First-principles data

At the GGA-PBE level, calcite-type VBO3 (space group R-3c) shows a states at Fermi level of 0.39 per eV per atom.
According to r²SCAN, Fe6BC (space group P21/m) has a volume of 10 Å³/atom.
According to optB86b-vdW, YTi$_3$Ge (space group I4/mmm, tetragonal) has a volume of 19 Å³/atom.
According to HSE, HfO(OH)Cl (space group C2/m, monoclinic) has a calculated band gap of 6.1 eV.